Calculated properties

compound; space group; theory; remark; surface energy γ [J/m²]
BaNbO6PbV(211) slab; F-43m; r²SCAN; perhaps lowered by a distortion; 0.99